Computed values

compound  symmetry  method  bulk modulus K [GPa]
Ba₂Lu₂CuAgS₆  Amm2  PET-MAD-S 1.6+D3(BJ) (machine-learned potential)  61
Y₃GeTe₂  Immm  PBEsol  68
LiLaAg₂P₂  P3̄m1  PET-OMAD-S (machine-learned potential)  78
TiPtAuCu  I4̄m2  PET-MAD-S 1.6 (machine-learned potential)  171